| compound | space group | case | method | mean distance to the nearest neighbour [Å] | shortest distance from S to its first shell of neighbours [Å] | longest distance from S to its first shell of neighbours [Å] |
|---|---|---|---|---|---|---|
| TeS2 (tellurium disulfide) | No. 166 | ε = +3.6% along [11-20], all other strain components zero | HSE06+D3 | 2.658 | 2.658 | 2.675 |